{"compound": "CaAl2O4", "space_group": "P21/m", "system": "(010) surface, 7.5 Å film", "method": "hybrid DFT (HSE06)", "calculated direct gap E_g,dir [eV]": 5.319}
{"compound": "TiPtSi2", "space_group": "Pmn21", "system": "(100) face, film 8.0 angstroms in thickness", "method": "hybrid DFT (HSE06)", "D(E) averaged from about 0.2 eV below to about 0.2 eV above E_F [states/eV per atom]": 0.306}
{"compound": "ordered Hf0.5Zr0.5NbS4", "space_group": "C2/m", "system": "neutral zirconium on the niobium site (Zr_Nb), 24-atom host supercell", "method": "r2SCAN+D3(BJ)", "D(E) averaged from about 0.4 eV below to about 0.4 eV above E_F [states/eV per atom]": 0.330}
{"compound": "ordered MoVS3.5Se0.5", "space_group": "P3m1", "system": "chromium on the molybdenum site (Cr_Mo) (site 1 of 2), 1 of 6 replaced", "method": "DFT (LDA)", "remark": "doubtful: it includes the strain energy of another functional's geometry", "energy of substitution [eV]": 0.9}